Calculated properties

We ran HSE12 on Pb substituting for Al in CaPt2AlGe in P4/nmm (25% Pb) and found that its N(E) within ~0.4 eV of E$_{F}$ is 0.403 states/eV per atom.

We ran HSE06 on a Pt-for-Ir substitution (PtIr) in A15 Cr$_{3}$Ir (1/8 substitution) and found that its N(E) within ~0.4 eV of E$_{F}$ is 0.877 states/eV per atom.

We ran PBEsol on Co4Ga3Sn in R-3m and found that its N(E) within ~0.4 eV of E$_{F}$ is 0.579 states/eV per atom, its spin polarization P close to the Fermi level is 10.58 % and its maximum site-projected spin moment is 0.595 μ_B.

When Pt$_{2}$Co$_{4}$NiIr$_{3}$Al$_{10}$ in Cm, no. 8 is calculated with PBEsol, the N(E) within ~0.4 eV of E$_{F}$ is 0.463 states/eV per atom, the spin polarization P close to the Fermi level is 4.66 % and the maximum site-projected spin moment is 0.770 μ_B.

We ran PBEsol on Cr2Hf2C3 in R3m (remark: doubtful) and found that its N(E) within ~0.4 eV of E$_{F}$ is 0.477 states/eV per atom, its spin polarization P close to the Fermi level is 23.11 % and its maximum site-projected spin moment is 0.654 μ_B.

When Ta$_{3}$Nb$_{5}$C$_{6}$Si$_{2}$ in P3m1, no. 156 is calculated with r2SCAN-L (remark: doubtful), the N(E) within ~0.4 eV of E$_{F}$ is 0.394 states/eV per atom.

We ran vdW-DF3-opt2 on a neutral native Ge interstitial (Ge$_{\mathrm{i}}$) in Sc$_{7}$Ge$_{2}$Te$_{2}$ in Imm2, no. 44 (33-atom simulation cell) and found that its N(E) within ~0.4 eV of E$_{F}$ is 0.965 states/eV per atom.

We ran PBEsol on W$_{2}$HfTiSi$_{2}$Ge$_{6}$ in C2, no. 5 and found that its N(E) within ~0.4 eV of E$_{F}$ is 0.408 states/eV per atom and its mixing energy relative to WTiSiGe$_{3}$ and WHfSiGe$_{3}$ in the C2 structure is 0.421 meV atom⁻¹.

When Li substituting for Fe in AgFe2GaTe4 in I-42m (1 in 8) is calculated with PBEsol (remark: doubtful: the moment doesn't fit the electron count, so bands are partly filled on this k-mesh), the N(E) within ~0.4 eV of E$_{F}$ is 0.634 states/eV per atom, the spin polarization P close to the Fermi level is -10.07 %, the M$_{tot}$ per cell is 4.061 μ_B and the maximum site-projected spin moment is 2.997 μ_B.

We ran PBEsol on a Mg-for-Ta substitution (MgTa) in tantalum disilicide in P3$_{1}$12, no. 151 (1/9 substitution) and found that its N(E) within ~0.4 eV of E$_{F}$ is 0.282 states/eV per atom.

When KAgF3 in Pnma is calculated with HSE06, the N(E) within ~0.4 eV of E$_{F}$ is 0.219 states/eV per atom.

We ran HSE06 on Nb substituting for W (site 1 of 3) in W3Rh5 in Amm2 (1 in 12) and found that its N(E) within ~0.4 eV of E$_{F}$ is 0.570 states/eV per atom.

We ran PBEsol on an Ag-for-Zn substitution (AgZn) in PdCu$_{6}$Zn in P$\bar{6}$m2, no. 187 (1/6 substitution) and found that its N(E) within ~0.4 eV of E$_{F}$ is 0.328 states/eV per atom.

We ran r2SCAN on the neutral Nb vacancy (VNb) in TaNbFe$_{2}$B$_{2}$ in Amm2, no. 38 (30-atom simulation cell) and found that its N(E) within ~0.4 eV of E$_{F}$ is 0.400 states/eV per atom, its spin polarization P close to the Fermi level is -21.56 %, its M$_{tot}$ per cell is 22.77 μ_B and its maximum site-projected spin moment is 2.838 μ_B.

We ran optPBE-vdW on an O-for-C substitution (OC) (site 2 of 4) in Si$_{3}$C$_{2}$Sn in P3m1, no. 156 (1/12 substitution) and found that its N(E) within ~0.4 eV of E$_{F}$ is 0.134 states/eV per atom.

We ran r2SCAN on a Ga-for-B substitution (GaB) (9-fold site) in Ba$_{2}$Pd$_{5}$B$_{4}$ in C2/m, no. 12 (1/12 substitution) and found that its N(E) within ~0.4 eV of E$_{F}$ is 0.289 states/eV per atom.

We ran r2SCAN on BaCaSb in P4/nmm, no. 129 and found that its N(E) within ~0.4 eV of E$_{F}$ is 1.125 states/eV per atom.

We ran PBEsol on a neutral native Mo interstitial (Mo$_{\mathrm{i}}$) in MoSiC$_{2}$ in R3m, no. 160 (32-atom simulation cell) and found that its N(E) within ~0.4 eV of E$_{F}$ is 0.340 states/eV per atom.

When a Zn-for-Al substitution (ZnAl) (next to 9 Al and 3 Pt) in PtCu$_{3}$Al$_{3}$ in R3m, no. 160 (1/12 substitution) is calculated with PBEsol, the N(E) within ~0.4 eV of E$_{F}$ is 0.343 states/eV per atom.

When Si substituting for Ge (site 3 of 3) in ScMn6Ge6 in P6/mmm (1 in 18) is calculated with HSE03 (remark: doubtful: the cells may be in different spin or electronic states, so their differences needn't come from the stated change), the N(E) within ~0.4 eV of E$_{F}$ is 0.448 states/eV per atom, the spin polarization P close to the Fermi level is -35.27 %, the M$_{tot}$ per cell is 54.47 μ_B and the maximum site-projected spin moment is 3.531 μ_B.

We ran r2SCAN on the neutral Ca vacancy (VCa) (11-fold site) in Ca$_{4}$Ni$_{3}$Bi$_{8}$ in P$\bar{4}$m2, no. 115 (30-atom simulation cell) and found that its N(E) within ~0.4 eV of E$_{F}$ is 0.590 states/eV per atom.

We ran HSE06 on Nb$_{3}$Mo in Fm$\bar{3}$m, no. 225 and found that its N(E) within ~0.4 eV of E$_{F}$ is 0.930 states/eV per atom.

We ran r2SCAN on the neutral Tl vacancy (VTl) (site 2 of 2) in Mg$_{2}$Tl in P31m, no. 157 (54-atom simulation cell) and found that its N(E) within ~0.4 eV of E$_{F}$ is 0.335 states/eV per atom.

When the neutral Pt vacancy (VPt) (next to 5 Cu, 1 Ni and 6 Pt) in Pt$_{3}$NiCu$_{4}$ in Amm2, no. 38 (32-atom simulation cell) is calculated with r2SCAN+rVV10, the N(E) within ~0.4 eV of E$_{F}$ is 0.757 states/eV per atom, the spin polarization P close to the Fermi level is -30.27 %, the M$_{tot}$ per cell is 3.5 μ_B and the maximum site-projected spin moment is 0.769 μ_B.